r²SCAN run on Mg-Zr-In compound MgZr5In4 (P4/mmm) finished: permittivity at 633 nm (ε1) = 2.9, permittivity at 633 nm (ε2) = 16
r²SCAN run on Y2Cu12Al5 (R-3m) finished: permittivity at 633 nm (ε1) = -11, permittivity at 633 nm (ε2) = 12
r²SCAN run on Mg-Ru-Ga compound MgRuGa (Pmmm) finished: permittivity at 633 nm (ε1) = -4.0, permittivity at 633 nm (ε2) = 9.0
r²SCAN run on TiAl3-type Pd3Tl (I4/mmm) finished: permittivity at 633 nm (ε1) = -8.8, permittivity at 633 nm (ε2) = 20
r²SCAN run on niobium arsenide (NbAs) (P63/mmc) finished: permittivity at 633 nm (ε1) = -1.7, permittivity at 633 nm (ε2) = 19
r²SCAN run on Ca-Mg-Ga compound Ca2Mg3Ga (Cm) finished: permittivity at 633 nm (ε1) = -13, permittivity at 633 nm (ε2) = 12
r²SCAN run on Sr-Au-Al compound Sr3Au2Al3 (Cmcm) finished: permittivity at 633 nm (ε1) = -4.2, permittivity at 633 nm (ε2) = 11
r²SCAN run on Sc-Pd-Zn compound Sc3Pd4Zn (R-3m) finished: permittivity at 633 nm (ε1) = -4.0, permittivity at 633 nm (ε2) = 5.8
r²SCAN run on Sc-Hf-Ga compound Sc2HfGa9 (P4/mmm) finished: permittivity at 633 nm (ε1) = -4.4, permittivity at 633 nm (ε2) = 31
r2SCAN+rVV10 run on barium scandium phosphide (Ba2ScP2) (Ibam) finished: permittivity at 633 nm (ε1) = 5.9, permittivity at 633 nm (ε2) = 2.5
r²SCAN run on RhPdCuIn (F-43m) finished: permittivity at 633 nm (ε1) = -3.4, permittivity at 633 nm (ε2) = 19
r²SCAN run on Au2InAl (P21/m) finished: permittivity at 633 nm (ε1) = -17, permittivity at 633 nm (ε2) = 21
r2SCAN+rVV10 run on AgSn2Se3S (R-3m) finished: permittivity at 633 nm (ε1) = 8.2, permittivity at 633 nm (ε2) = 4.1
r²SCAN run on La2ZrIrP2O2 (P-4m2) finished: permittivity at 633 nm (ε1) = 6.1, permittivity at 633 nm (ε2) = 4.8
r²SCAN run on La-Sc-Ir compound LaSc5Ir4 (P4/mmm) finished: permittivity at 633 nm (ε1) = -7.8, permittivity at 633 nm (ε2) = 16
r²SCAN run on La-Rh-Ag compound La8RhAg2 (C2/m) finished: permittivity at 633 nm (ε1) = -11, permittivity at 633 nm (ε2) = 19
r²SCAN run on Ca-La-Pt-Ag compound CaLaPtAg (Amm2) finished: permittivity at 633 nm (ε1) = -1.5, permittivity at 633 nm (ε2) = 11
r²SCAN run on YScGa4 (F-43m) finished: permittivity at 633 nm (ε1) = 6.0, permittivity at 633 nm (ε2) = 30
r²SCAN run on La-Cu-Al compound La2Cu7Al3 (P2/m) finished: permittivity at 633 nm (ε1) = -5.2, permittivity at 633 nm (ε2) = 12
r²SCAN run on Sc-Ir-Cu-In compound Sc2IrCuIn4 (Amm2) finished: permittivity at 633 nm (ε1) = -0.79, permittivity at 633 nm (ε2) = 18
r2SCAN+rVV10 run on Sn4SbTe2S (P2/m) finished: permittivity at 633 nm (ε1) = -12, permittivity at 633 nm (ε2) = 44
r²SCAN run on Sr-Mg-Au-Ga compound SrMgAuGa2 (Imm2) finished: permittivity at 633 nm (ε1) = 7.0, permittivity at 633 nm (ε2) = 21
r²SCAN run on Sm-Ga compound SmGa2 (P6/mmm) finished: permittivity at 633 nm (ε1) = 7.6, permittivity at 633 nm (ε2) = 8.5
r²SCAN run on Sr-Al compound SrAl3 (P63/mmc) finished: permittivity at 633 nm (ε1) = -3.9, permittivity at 633 nm (ε2) = 22
r²SCAN run on calcium indium silicide (Ca5In2Si2) (Cmce) finished: permittivity at 633 nm (ε1) = 3.7, permittivity at 633 nm (ε2) = 12
r²SCAN run on Ho-Au-Bi compound Ho5Au2Bi (I4/mcm) finished: permittivity at 633 nm (ε1) = -2.5, permittivity at 633 nm (ε2) = 13
r²SCAN run on Sr2Ni4SbAs3 (P-4m2) finished: permittivity at 633 nm (ε1) = -3.1, permittivity at 633 nm (ε2) = 8.7
r²SCAN run on Ta-V-Ru compound Ta3V2Ru (P4/mmm) finished: permittivity at 633 nm (ε1) = -0.46, permittivity at 633 nm (ε2) = 25
r²SCAN run on Ba-Mg-Al compound BaMgAl3 (I-4m2) finished: permittivity at 633 nm (ε1) = 3.1, permittivity at 633 nm (ε2) = 25
r²SCAN run on Sc-Ti-Ru compound Sc3TiRu4 (R-3m) finished: permittivity at 633 nm (ε1) = 10, permittivity at 633 nm (ε2) = 16
r²SCAN run on NiAs-type VP (P63/mmc) finished: permittivity at 633 nm (ε1) = 2.2, permittivity at 633 nm (ε2) = 18
r²SCAN run on calcium platinum silicide (Ca2Pt3Si) (R-3m) finished: permittivity at 633 nm (ε1) = -8.8, permittivity at 633 nm (ε2) = 16